Calculated properties

When bulk ZnSe0.5Te0.5 (alloy, F-43m) is measured, the band gap is 2.3 eV. With PBEsol, we obtain for the (100) surface plane of Zn2SeTe [Pmn2_1] (film thickness 6.2 Å) a calculated band gap of 2.16 eV.

In experiments on AlN (P63mc), the band gap is 6.28 eV (wurtzite, 300 K). With r²SCAN+D3(BJ), we obtain for wurtzite aluminium nitride a calculated band gap of 4.80 eV.